Simulation summary

Crystal; Symmetry; System; Method; Result; observed
Na10CuAgAs4; P2/m, No. 10; -; M06-HF; "strong-absorption edge at α = 10 × 10⁴ cm⁻¹ 5.688 eV; reflectance at 589 nm 12.78 %; index of refraction at 589 nm 2.113; k (589 nm) 0.000; index of refraction at 193 nm 3.191; k (193 nm) 1.282"; -
Fe2Si8As3P5; P1, No. 1; -; r2SCAN; "strong-absorption edge at α = 10 × 10⁴ cm⁻¹ 2.048 eV; reflectance at 589 nm 44.72 %; index of refraction at 589 nm 4.967; index of refraction at 193 nm 1.595; k (193 nm) 3.134"; -
Ag2B2TeSe3; P1, No. 1; -; GW (G0W0@PBE); "strong-absorption edge at α = 10 × 10⁴ cm⁻¹ 2.898 eV; reflectance at 589 nm 27.74 %; index of refraction at 589 nm 3.225; k (589 nm) 0.003; index of refraction at 193 nm 2.012; k (193 nm) 2.005"; -
diindium trisulfide (In2S3); Cc, No. 9; -; PBEsol; "strong-absorption edge at α = 10 × 10⁴ cm⁻¹ 2.725 eV; reflectance at 589 nm 24.79 %; index of refraction at 589 nm 2.974; k (589 nm) 0.159; index of refraction at 193 nm 1.965; k (193 nm) 1.976"; In2S3 (γ, P-3m1): refractive index = 3.06 (300 K, As-doped)
Cu4Al2InBS8; C2, No. 5; -; HSE06; "strong-absorption edge at α = 10 × 10⁴ cm⁻¹ 3.709 eV; reflectance at 589 nm 18.51 %; index of refraction at 589 nm 2.510; k (589 nm) 0.000; index of refraction at 193 nm 2.599; k (193 nm) 1.100"; -
ramsdellite titanium(IV) oxide; -; -; LDA; "strong-absorption edge at α = 10 × 10⁴ cm⁻¹ 2.967 eV; reflectance at 589 nm 23.87 %; index of refraction at 589 nm 2.910; k (589 nm) 0.000; index of refraction at 193 nm 2.203; k (193 nm) 0.970"; TiO2 (phase not stated): refractive index = 2.7
CsTl3Cd2Ti2O8; P-4, No. 81; -; BEEF-vdW; "strong-absorption edge at α = 10 × 10⁴ cm⁻¹ 2.908 eV; reflectance at 589 nm 17.00 %; index of refraction at 589 nm 2.403; k (589 nm) 0.000; index of refraction at 193 nm 1.949; k (193 nm) 1.444"; -
Ag2HgSiS4; Pmn21, No. 31; -; HSE12s; "strong-absorption edge at α = 10 × 10⁴ cm⁻¹ 3.176 eV; reflectance at 589 nm 20.76 %; index of refraction at 589 nm 2.674; k (589 nm) 0.026; index of refraction at 193 nm 2.536; k (193 nm) 1.384"; -
AlIn2Ga3PAs5; R3, No. 146; -; HSE06; "strong-absorption edge at α = 10 × 10⁴ cm⁻¹ 2.649 eV; reflectance at 589 nm 30.34 %; index of refraction at 589 nm 3.440; k (589 nm) 0.196; index of refraction at 193 nm 1.762; k (193 nm) 2.839"; -
BeO; P42/mnm; Si substituting for Be, 1 in 16; PBEsol; "strong-absorption edge at α = 10 × 10⁴ cm⁻¹ 3.478 eV; reflectance at 589 nm 9.697 %; index of refraction at 589 nm 1.905; k (589 nm) 0.000; index of refraction at 193 nm 2.009; k (193 nm) 0.064"; -
B4As3P; P-43m, No. 215; -; r2SCAN; "strong-absorption edge at α = 10 × 10⁴ cm⁻¹ 3.578 eV; reflectance at 589 nm 27.80 %; index of refraction at 589 nm 3.231; k (589 nm) 0.014; index of refraction at 193 nm 2.802; k (193 nm) 3.770"; -
Ba4Si3GeN8; P-4, No. 81; -; r2SCAN; "strong-absorption edge at α = 10 × 10⁴ cm⁻¹ 3.358 eV; reflectance at 589 nm 18.27 %; index of refraction at 589 nm 2.493; k (589 nm) 0.000; index of refraction at 193 nm 2.527; k (193 nm) 1.381"; -
Au2GeO3; Cc, No. 9; -; GW (G0W0@PBEsol); "strong-absorption edge at α = 10 × 10⁴ cm⁻¹ 3.587 eV; reflectance at 589 nm 17.14 %; index of refraction at 589 nm 2.411; k (589 nm) 0.060; index of refraction at 193 nm 1.959; k (193 nm) 1.095"; -
CoRh3As4S4; R3, No. 146; -; HLE17; "strong-absorption edge at α = 10 × 10⁴ cm⁻¹ 1.405 eV; reflectance at 589 nm 52.95 %; index of refraction at 589 nm 4.830; k (589 nm) 2.660; index of refraction at 193 nm 1.171; k (193 nm) 2.007"; -
Cd4SiGeSe8; Amm2, No. 38; -; HSEsol; "strong-absorption edge at α = 10 × 10⁴ cm⁻¹ 3.123 eV; reflectance at 589 nm 20.42 %; index of refraction at 589 nm 2.649; k (589 nm) 0.000; index of refraction at 193 nm 2.000; k (193 nm) 1.522"; -
Ge2Mg2Se2STe; Cm; -; B3LYP; "strong-absorption edge at α = 10 × 10⁴ cm⁻¹ 2.505 eV; reflectance at 589 nm 35.05 %; index of refraction at 589 nm 3.901; k (589 nm) 0.071; index of refraction at 193 nm 1.831; k (193 nm) 2.133"; -
Cu2Ag2TiTe4; C2; -; revPBE0; "strong-absorption edge at α = 10 × 10⁴ cm⁻¹ 2.724 eV; reflectance at 589 nm 29.44 %; index of refraction at 589 nm 3.373; k (589 nm) 0.000; index of refraction at 193 nm 2.421; k (193 nm) 1.614"; -
CuAgB2C8N8; F-43m, No. 216; -; HSE06; "strong-absorption edge at α = 10 × 10⁴ cm⁻¹ 4.876 eV; reflectance at 589 nm 5.534 %; index of refraction at 589 nm 1.615; k (589 nm) 0.000; index of refraction at 193 nm 1.708; k (193 nm) 0.377"; -
La2SSe2; Cmcm, No. 63; -; PBEsol; "strong-absorption edge at α = 10 × 10⁴ cm⁻¹ 2.479 eV; reflectance at 589 nm 30.27 %; index of refraction at 589 nm 3.408; k (589 nm) 0.349; index of refraction at 193 nm 1.802; k (193 nm) 2.071"; -
ScBiGa4Al2N8; Pm, No. 6; -; r2SCAN; "strong-absorption edge at α = 10 × 10⁴ cm⁻¹ 2.027 eV; reflectance at 589 nm 26.02 %; index of refraction at 589 nm 2.940; k (589 nm) 0.610; index of refraction at 193 nm 2.318; k (193 nm) 1.879"; -
Ti4Pt4AlInSb2; I-4, No. 82; -; r2SCAN; "strong-absorption edge at α = 10 × 10⁴ cm⁻¹ 1.547 eV; reflectance at 589 nm 55.99 %; index of refraction at 589 nm 4.780; k (589 nm) 3.168; index of refraction at 193 nm 1.660; k (193 nm) 2.391"; -
Cs2Rb4Au6SbAs3; Pm, No. 6; -; PBEsol; "strong-absorption edge at α = 10 × 10⁴ cm⁻¹ 1.752 eV; reflectance at 589 nm 42.31 %; index of refraction at 589 nm 3.946; k (589 nm) 1.703; index of refraction at 193 nm 1.291; k (193 nm) 1.270"; -
AgLiCdSiS4; I-4, No. 82; -; mBJ; "strong-absorption edge at α = 10 × 10⁴ cm⁻¹ 4.116 eV; reflectance at 589 nm 14.30 %; index of refraction at 589 nm 2.216; k (589 nm) 0.000; index of refraction at 193 nm 2.293; k (193 nm) 1.059"; -
magnesium metagermanate ilmenite; -; Pt_Mg, 1 in 8; TASK; "strong-absorption edge at α = 10 × 10⁴ cm⁻¹ 4.850 eV; reflectance at 589 nm 8.229 %; index of refraction at 589 nm 1.804; k (589 nm) 0.000; index of refraction at 193 nm 1.955; k (193 nm) 0.229"; -
LaYSc2O8; Cm, No. 8; -; r2SCAN-L; "strong-absorption edge at α = 10 × 10⁴ cm⁻¹ 4.054 eV; reflectance at 589 nm 14.57 %; index of refraction at 589 nm 2.235; k (589 nm) 0.000; index of refraction at 193 nm 2.492; k (193 nm) 1.221"; -
Al3PAs2; I-4m2, No. 119; neutral H_i, 30-atom cell; r2SCAN; "strong-absorption edge at α = 10 × 10⁴ cm⁻¹ 3.368 eV; reflectance at 589 nm 24.96 %; index of refraction at 589 nm 2.983; k (589 nm) 0.194; index of refraction at 193 nm 1.543; k (193 nm) 2.828"; -
Zr2MoW3O16; P1, No. 1; -; r2SCAN; "strong-absorption edge at α = 10 × 10⁴ cm⁻¹ 3.955 eV; reflectance at 589 nm 16.23 %; index of refraction at 589 nm 2.349; k (589 nm) 0.000; index of refraction at 193 nm 2.104; k (193 nm) 1.245"; -
Ca2MoO5; I4mm, No. 107; -; HSE06; "strong-absorption edge at α = 10 × 10⁴ cm⁻¹ 4.884 eV; reflectance at 589 nm 10.38 %; index of refraction at 589 nm 1.951; k (589 nm) 0.000; index of refraction at 193 nm 2.852; k (193 nm) 0.930"; -
silver gallium disulfide (AgGaS2); I4/mcm, No. 140; -; r2SCAN; "strong-absorption edge at α = 10 × 10⁴ cm⁻¹ 2.831 eV; reflectance at 589 nm 23.84 %; index of refraction at 193 nm 2.239; k (193 nm) 1.737"; AgGaS2 (chalcopyrite, I-42d): refractive index = 2.32
Ca6Si2NF; Fm-3m, No. 225; -; HSE06; "strong-absorption edge at α = 10 × 10⁴ cm⁻¹ 1.475 eV; reflectance at 589 nm 33.40 %; index of refraction at 589 nm 3.426; k (589 nm) 0.994; index of refraction at 193 nm 0.953; k (193 nm) 1.688"; -
CdMg2Zn2O5; C2, No. 5; -; r2SCAN; "strong-absorption edge at α = 10 × 10⁴ cm⁻¹ 3.257 eV; reflectance at 589 nm 12.58 %; index of refraction at 589 nm 2.069; k (589 nm) 0.220; index of refraction at 193 nm 1.991; k (193 nm) 0.438"; -
Ba7SrGe4As8; P1, No. 1; -; HSEsol; "strong-absorption edge at α = 10 × 10⁴ cm⁻¹ 1.655 eV; reflectance at 589 nm 35.56 %; index of refraction at 589 nm 3.693; k (589 nm) 0.948; index of refraction at 193 nm 1.514; k (193 nm) 1.982"; -